{"compound": "the reaction Ru(acac)2(CO)2* → Ru(acac)(CO)2* + acac* on Ru(10-15)", "system": "acac: acetylacetonate", "method": "optB88-vdW//rev-vdW-DF2", "remark": "the same calculation in rev-vdW-DF2 missed its lab check; DFT didn't follow the whole path", "energy barrier for the surface reaction from the adsorbed initial state [eV]": 0.03, "transition-state energy relative to the gas-phase reactant [eV]": -3.31}
{"compound": "reaction Zn(C2H5)(hfac)* → Zn(hfac)* + C2H5* on Rh(111)", "system": "hfac: hexafluoroacetylacetonate", "method": "optB88-vdW//rev-vdW-DF2", "remark": "the same calculation in rev-vdW-DF2 missed its lab check", "energy barrier for the surface reaction from the adsorbed initial state [eV]": 0.14, "transition-state energy relative to the gas-phase reactant [eV]": -2.52}
{"compound": "detachment of NO from surface-bound Mo(NO), with both NO and Mo staying adsorbed, on Mo(111)", "method": "r²SCAN+rVV10//rev-vdW-DF2", "remark": "the same calculation in rev-vdW-DF2 missed its lab check; only an estimate, as no saddle converged", "energy barrier for the surface reaction from the adsorbed initial state [eV]": 0.38}